With r2SCAN, we obtain for the point defect Se_O in m-HfO2 (charge +2, on the O site with 3 Hf at 2.04 to 2.14 Å, atom: O with 1 Se at 1.92 Å and 3 Hf at 2.13 to 2.25 Å, 1.9 Å from the defect) a ground-state Bader charge of O of -1.16 e and a defect-induced change in the Bader charge on oxygen of 0.13 e. Calculations on a Ga atom (neighbours O at 1.82, 1.87 and 1.89 Å; H at 1.57 Å; nearest metal Ga at 2.85 Å; 1.57 Å from the defect) at an O vacancy holding one H (charge +1; as H on metal; the missing O was bonded to 2 Ga and 1 Zn; nearest metals Ga at 1.8 Å, Zn at 2.0 Å, Ga at 2.5 Å, Zn at 3.1 Å and Ga at 3.3 Å) in a-Ga-Zn-O (cation ratio Ga:Zn = 2:1) with HSE06 on r2SCAN geometries (remark: such values missed their lab check; a learned potential made the glass) yield a ⁷¹Ga quadrupole coupling C_Q (eQV_zz/h) of 21.7 MHz and a quadrupolar asymmetry of 0.69. With HSE06, we obtain for an oxygen vacancy in a stack of a-ZrO2 between two TiN(001) electrodes (2.0 Å from the outermost atomic plane of the electrode at interface 1, coordinated by 1 Ti and 3 Zr, 8.6×10¹³ cm⁻²) (remark: one site in one model; far spins add noise; not checked against measurements) a ΔEf at the gate-electrode Fermi level, O2 molecules as reference of 5.36 eV, a reaction energy for O scavenging from this site by the electrode, interstitial incorporation in its interior (negative = exothermic) of 6.93 eV and an O scavenging energy with this site's O substituting at an already empty N site in the electrode (negative = energy gain) of 1.34 eV. Calculations on gaseous MnO (name: manganese monoxide) with CCSD(T)//ωB97X-D3(BJ) (remark: not checked against measurements; spin-contaminated) yield a vertical electron affinity of 1.32 eV, an adiabatic electron affinity (AEA) of 1.37 eV and a vertical detachment energy of the anion of 1.38 eV. Calculations on a near-interface H interstitial at coherently strained Al0.25Ga0.75N on GaN(0001) (defect 2.7 Å deep in GaN from interface 1, gallium face (0001) in contact with Al0.25Ga0.75N, attached to 1 N when its charge is +1 and 3 Ga when it is -1) with HISS (remark: one site in one model; its depth differs with its charge; the same calculation in HSE06 missed its lab check) yield a Fermi level position above the GaN VBM where the stable charge state changes between +1 and -1 of 3.36 eV. Calculations on the surface reaction CH3OH* + Br* ⟶ CH3O* + HBr* on the Mo(321) slab with optB88-vdW//rev-vdW-DF2 (remark: not checked against measurements) yield a reaction energy for separately adsorbed reactants and products of 0.99 eV. With DD-r2SCAN, we obtain for the point defect Pt_Si in α-quartz O2Si (net magnetization 1 μB (q = -3), 0 μB (q = -4)) (remark: one charge is never the lowest (negative U); an unsure charge correction; one vibration describes it poorly; such barriers missed their lab check, and real ones can be far lower) a classical thermal barrier for electron capture from the 1D configuration-coordinate model, starting charge state -3 of 0.01 eV and a Marcus electron-capture barrier, q = -3 of 0.00 eV. Calculations on H_i–V_C in cubic diamond (C) (charge state -1, S = 1, approximately C_3v symmetry) with DD-PBE0 on HSE06 geometries yield a combined contribution of all carbon atoms to the net spin magnetisation of 1.91 electrons and a combined contribution of all hydrogen atoms to the net spin magnetisation of 0.09 electrons. Calculations on the gas-phase dissociation AlH(iPr) → Al(iPr) + H with r2SCAN-D4//ωB97X-D3(BJ) (remark: not checked against measurements) yield a dissociation energy at 0 K of 2.25 eV. Calculations on VOCl(OH)(H2O)3⁺ (aq) (singlet state, distorted octahedral geometry) with ωB97M-V/SMD//B3LYP-D4 with no outer waters yield a net atomic charge of vanadium from intrinsic atomic orbitals of 1.40 e, a chlorine ligand partial charge from intrinsic atomic orbital analysis of -0.41 e, a mean IAO charge of the aqua ligands of 0.18 e, an IAO partial charge on the oxo oxygen of -0.33 e, an IAO partial charge of the OH ligand of -0.21 e and a partial charge on the most positive H atom from intrinsic atomic orbital analysis of 0.454 e. Calculations on GaN:Zn,Ti (8.33 and 8.33 cat%, respectively), layered hexagonal structure with the layers fixed flat (zero external stress, random alloy modelled by one Ga40Zn4Ti4N48 SQS) with r2SCAN+rVV10 (remark: not checked against measurements) yield an a of 3.320 Å and a unit-cell dimension along the c axis of 4.669 Å. With ωB97M-V/SMD//B3LYP-D4, we obtain for the second transition state in the aqueous cleavage of the Si-C bond of Si(OH)3-CH2SiH3 (a cluster model of SiC or SiCO) by NH2O⁻ (3 further explicit waters, etchant at 1 mol/L, associative path; at this point: Si-C breaks and H transfer) a Wiberg bond index of the Si–C bond to the leaving group of 0.18, a q_IAO(central Si) of 1.88 e and a partial charge on the leaving carbon from intrinsic atomic orbital analysis of -1.23 e. Calculations on Hf0.5Zr0.5O2:Ti (Pca2₁, Ti on 6.25% of cation sites) ((111)-oriented film at +2% epitaxial strain, biaxial, one Hf15Zr15Ti2O64 special quasirandom structure, uniform switching through the Pbcm phase, oxygen ions passing through the cation planes) with PBEsol (remark: not checked against measurements) yield a switching barrier Eb of 158.3 meV per formula unit, a total energy change on polarization reversal with the dopant configuration frozen of 3.1 meV per formula unit and a spontaneous polarization Ps (half the switched charge along c) of 73.2 μC cm⁻². Calculations on the reaction Ca* + 2 F* + 2 Al(CH3)3(g) → Ca vacancy + Ca(CH3)2(g) + 2 AlF(CH3)2(g) at a top Ca atom (originally bonded to 7 F) on CaF2(111) (1.52 nm² slab cell) with r2SCAN+rVV10 (remark: this method missed its lab check on which materials etch) yield an overall reaction energy per atom removed of 7.83 eV. With rev-vdW-DF2, we obtain for SiHCH2CHCH2* dissociation into CH2CHCH2* and SiH* on the Ni/Si-terminated NiSi(111) surface (remark: not checked against measurements; the surface itself rearranges) a reaction energy for separately adsorbed reactants and products of -0.82 eV. With r2SCAN, we obtain for an O atom (neighbours Ga at 1.85 Å (which has 4 O), Ga at 1.95 Å (5 O), Zn at 2.10 Å (4 O), In at 2.24 Å (5 O); 2.92 Å from the defect) at an O vacancy (charge +2; the missing O was bonded to 2 In and 1 Ga; nearest metals In at 2.6 Å, In at 2.6 Å, Zn at 2.8 Å, In at 2.9 Å and Ga at 3.1 Å) in amorphous InGaZnO4 generated with a cooling rate of 270 K/ps (remark: such values missed their lab check; a learned potential made the glass) a C_Q(¹⁷O) of 2.90 MHz and a quadrupolar asymmetry of 0.31. With r2SCAN+rVV10, we obtain for the short-circuited Pt/PbTiO3/Pt heterostructure (tetragonal P4mm film, all layers (001)-oriented) (17 cation planes thick, ending in PbO, fcc Pt strained to fit the film, abrupt single-domain model, with Sr in place of all the outermost cations at its top interface) (remark: not checked against measurements; carriers spilled into the film in r2SCAN+rVV10, so barriers and fields reflect a pinned band edge, not the interface) an interface-averaged electron Schottky barrier in the up-polarized state minus that in the down-polarized state of -0.84 eV and a top-electrode voltage at which both polarization states are equally stable (to first order) of -0.28 V. With LAK on r2SCAN geometries, we obtain for a Zn atom (bonded to 4 O; 3.92 Å from the defect) at interstitial H (charge -1; as a hydroxyl; nearest metals Zn at 2.4 Å, Zn at 2.4 Å, Ga at 2.5 Å, Zn at 2.6 Å and Ga at 2.8 Å) in non-crystalline In–Ga–Zn oxide with [In]:[Ga]:[Zn] = 4:2:3 (remark: such values missed their lab check; a learned potential made the glass; it may ionize in a larger cell; metals trap two of the electrons, and in HSE06 such forms are almost never as stable as charge +1) a zinc-67 quadrupolar coupling C_Q of 20.3 MHz. Calculations on gaseous Si(NMe2)(OiPr)3 with PBE0-D3(BJ) yield a molecular dipole moment of 0.78 D, an E(HOMO) of -6.32 eV, a calculated HOMO–LUMO gap of 6.10 eV, an E_ZPVE of 1000.8 kJ mol⁻¹, a standard-state entropy at 298 K of 641 J/(mol K) and a strongest IR band position (harmonic) of 1076 cm^-1. Calculations on an ordered monolayer of the alkyne C14H26 (Si-H* + R-C≡CH → Si-CH=CHR*, R = dodecyl) on H-terminated Si(100)-(2×1) (one H per dimer atom) (Γ = 3.38 molecules nm⁻², 2/cell) with rev-vdW-DF2 yield a number of gauche dihedrals in the tail chains of 0 per cell, an average number of bonds to the surface of 1 per molecule and a mean C_ads–Si_surf bond length of 1.88 Å. With HSE06-D3(BJ)//r2SCAN+rVV10, we obtain for the reaction N-WCl4* + NH3 → N-WCl3(NH2)* + HCl (co-reactant's ligand exchange; following N-H* + WCl5 → N-WCl4* + HCl; the grafted W is bonded to one N of the surface; one surface proton has also moved) on β-Si3N4(0001) surface with 6.0 NH2/nm² and 6.0 NH/nm² (in-plane supercell area 1.50 nm²) (remark: not checked against measurements) a ΔE_ads before reaction (negative if bound) of -0.92 eV, a reaction energy from separated reactants to separated products of 0.76 eV, a reaction energy at the most stable site found, from separated reactants to separated products of 0.62 eV, a reaction energy excluding product desorption (separated reactants to adsorbed products) of 0.07 eV and an E_des of the gaseous product of 0.69 eV. Calculations on the gas-phase dissociation (SiMeCl2)2 → CH3SiCl2SiCl2CH2 + H (parent molecule: 1,1,2,2-tetrachloro-1,2-dimethyldisilane) with r2SCAN-D4//ωB97X-D3(BJ) (remark: not checked against measurements) yield a dissociation energy at 0 K of 4.13 eV. With DLPNO-CCSD(T)/CBS//B3LYP-D4 plus ωB97M-V/SMD solvation, we obtain for the Si–N scission reaction between F⁻ and a water-solvated silicon nitride cluster (Si(OH)3-NHSiH3) (no further explicit waters, etchant at 1 mol/L, an alternative to the lowest path found, associative path) (remark: this method missed its lab check; with so few waters the separated reactants lie too high, so the etchant seems too reactive; ωB97M-V's Si-N barriers are far below those from measured etch rates) a Gibbs free energy of activation ΔG‡ at 25 °C for the greatest climb from the reactants or any previously reached minimum of 109.6 kJ mol⁻¹. Calculations on subsurface interstitial C under the Ru/Si-terminated CsCl-type RuSi(110) surface (energetically most favourable site up to 2.15 Å into the slab, at 1.4 C atoms per square nanometre) with rev-vdW-DF2 yield a Δz of C from the topmost clean-surface atoms (positive outward) of -1.08 Å, a minimum C–Si interatomic distance of 1.83 Å, a minimum C–Ru interatomic distance of 2.11 Å and a Bader effective charge of C of -1.74 e. Calculations on the aqueous conversion of [Fe(C3H7NO2)(OH)(H2O)4]²⁺ (octahedral, sextet, ligand bound by 1 carboxyl O, protonated at amine N) to [Fe(C3H7NO2)(OH)(H2O)3]²⁺ (octahedral, sextet, ligand bound by 2 carboxyl O, protonated at amine N) (balanced by liquid water; ligand, in any protonation state: β-alaninate) with PBE0-D3(BJ)/SMD//B3LYP-D4 with no outer waters (remark: not checked against measurements) yield a ΔG° at 25 °C of 1.4 kJ mol⁻¹. Calculations on one Xe atom in SiOCN glass (H atomic fraction 11%, model stoichiometry Si40O40N18C10H14) (bottleneck in one cell, ring of 11 Si + 2 C + 2 N + 7 O, center 2.32 Å from the closest atom of the pristine glass, closest contact d(Xe–H) = 2.56 Å) with r2SCAN on r2SCAN+rVV10 geometries (remark: not checked against measurements; the glass is a bond-switching model) yield an ETS − E_gas for permeation (TS: highest point of the easiest path through the glass, gas: free-gas reference state) of 1.43 eV and a diffusion energy barrier ΔE_diff (top of the easiest pathway through the glass, with the lowest-energy site as zero) of 1.53 eV. With r2SCAN, we obtain for an O atom (bonded to 2 In and 2 Ga; to 2 In and 1 Ga without the defect; 3.33 Å from the defect) at an O vacancy (charge 0; the missing O was bonded to 2 In and 2 Zn; nearest metals In at 1.3 Å, In at 1.8 Å, Zn at 2.3 Å, Zn at 2.7 Å and Ga at 3.5 Å) in non-crystalline In–Ga–Zn oxide with [In]:[Ga]:[Zn] = 2:1:1 (remark: such values missed their lab check; a learned potential made the glass; includes a lasting rearrangement of the glass) a C_Q(¹⁷O) of -2.23 MHz and a quadrupolar asymmetry of 0.51. With LAK + Boltzmann transport with a constant mean free path, we obtain for rock-salt LuS (space group Fm-3m) (r2SCAN structure) (remark: the same calculation in r2SCAN missed its lab check) an ordinary RH at 295 K (low-field limit, negative if electron-like) of -1.91 ×10⁻¹⁰ m³/C. With r2SCAN+rVV10, we obtain for benzaldehyde adsorbed on Ru(0001), with a quarter layer of O in hcp hollows (2×2) (coverage 0.99 per nm², intact) (remark: a bond of the surface opens) a Bader charge on the adsorbate (net, positive for electron loss) of -0.28 e and a work function change upon adsorption of -0.81 eV. With r2SCAN ΔSCF, we obtain for a Zn atom (with a share of the trapped electrons; neighbours O at 1.91, 1.98 and 2.00 Å; nearest metal Zn at 2.46 Å; 4.1 Å from the defect) at interstitial H (charge -1; as a hydroxyl; nearest metals Zn at 2.4 Å, Zn at 2.5 Å, Zn at 2.5 Å, Zn at 2.5 Å and Zn at 2.6 Å) in amorphous In-Zn oxide (In:Zn = 1:5) (remark: not checked against measurements; a learned potential made the glass; it may ionize in a larger cell; metals trap two of the electrons, and in HSE06 such forms are almost never as stable as charge +1; without the cell's charged background, about 0.2 eV higher per unit of positive charge) a Zn 2p chemical shift in binding energy, referenced to the average of all Zn sites in the defect-free film of -0.18 eV. With transition-state theory on PBE0-D3(BJ) on r2SCAN+rVV10 geometries, we obtain for one CO molecule in porous low-k organosilicate glass (SiCOH) with two methyl groups per three Si atoms (simulated as Si27C18O45H54) (remark: not checked against measurements; the glass is a bond-switching model; uncertain by an order of magnitude or more; a real film may be far more permeable; in some cells what the saddle joins is unconfirmed, or a lower path may be missing, or the top is approximate, as no saddle converged, or the gas only turns or shifts at the saddle) a log₁₀[P/(mol m⁻¹ s⁻¹ Pa⁻¹)] for the dilute gas at 25 °C, 5-cell median of -11.3, a log₁₀[P/(mol m⁻¹ s⁻¹ Pa⁻¹)] for the dilute gas at 200 °C, 5-cell median of -11.8 and a log₁₀[P/(mol m⁻¹ s⁻¹ Pa⁻¹)] for the dilute gas at 400 °C, 5-cell median of -12.0. With r2SCAN+rVV10, we obtain for a free-standing (001) film of 8 cation layers cut from polar orthorhombic (Pca21) Hf0.5Zr0.5O2 (polar axis c, Hf and Zr in alternate planes, in-plane lattice relaxed, with areas as cut, bare, faces named by its polarization as cut) (remark: not checked against measurements; the film left that phase as it relaxed, and what it became depends on the search) an effective coordination number CN_eff for cation plane 7, starting from the surface with positive polarization charge of 6.2 and an effective coordination number CN_eff for cation plane 8, starting from the surface with positive polarization charge of 5.1.